Calculated properties

the product complex of the gas-phase ligand exchange Hf(N(CH3)2)4 + SiH2Cl2 → Hf(N(CH3)2)3Cl + SiH2ClN(CH3)2 (multiplicity = 1) was studied in ωB97X-D3(BJ), where its length of the Hf–N bond that is cleaved in the reaction equals 2.42 Å, its Mayer bond order (MBO) of the Hf–N bond cleaved during the reaction equals 0.37, its length of the Si–Cl bond that is cleaved in the reaction equals 4.13 Å, its Mayer bond order (MBO) of the Si–Cl bond cleaved during the reaction equals 0.00, its Hf–Cl separation for the bond created by the reaction equals 2.39 Å and its bond order (Mayer) of the Hf–Cl bond formed on going from reactants to products equals 1.07. the second intermediate in the aqueous cleavage of the Hf-N bond of HfF3-NH2 (a cluster model of the oxidised surface of a nitride of Hf) by H2O2 (keeping its O-O bond) (3 further explicit waters, etchant at 1 mol/L, a path on which the metal first binds the new group; at this point: with the bond whole and a new group other than water on the metal) was studied in B3LYP-D4/C-PCM, where its distance between the central Hf and the leaving N equals 2.371 Å. the fourth transition state in the aqueous cleavage of the Hf-N bond of Hf(NH2)3-NHHf(NH2)3 (a cluster model of a nitrogen-rich nitride of Hf) by HF2⁻ (3 further explicit waters, etchant at 1 mol/L, a path on which the metal first binds the new group; at this point: H transfer) was studied in B3LYP-D4/C-PCM, where its distance between the central Hf and the leaving N equals 2.445 Å and its unsigned wavenumber of the imaginary mode equals 852 cm⁻¹. Within ωB97X-D3(BJ), the transition state of the gas-phase ligand exchange Hf(N(CH3)2)3Cp + Si2H6 → HfH(N(CH3)2)2Cp + CH3N(CH3)SiH2SiH3 (on the S = 0 spin surface) is found to have a r_Hf–N (breaking bond) of 2.14 Å, a Hf-N Mayer bond order (breaking bond) of 0.71, a r_Si–H (breaking bond) of 1.49 Å, a Si-H Mayer bond order (breaking bond) of 0.77, a length of the developing hafnium–hydrogen bond of 2.33 Å and a MBO of the forming Hf–H bond of 0.17. Within ωB97X-D3(BJ), an intermediate of the gas-phase reaction Hf(N(CH3)2)4 + Si(NH2)4 → Hf(N(CH3)2)3(NH2) + Si(NH2)3(N(CH3)2) (singlet, with both the old and the new bonds; second reactant: a molecular model of an amino group; surface modeled: silicon nitride) is found to have a length of the Hf–N bond that is cleaved in the reaction of 2.33 Å, a Mayer bond order (MBO) of the Hf–N bond cleaved during the reaction of 0.46, a length of the Si–N bond that is cleaved in the reaction of 1.80 Å, a Mayer bond order (MBO) of the Si–N bond cleaved during the reaction of 0.99, a Hf–N separation for the bond created by the reaction of 2.41 Å and a bond order (Mayer) of the Hf–N bond formed on going from reactants to products of 0.39.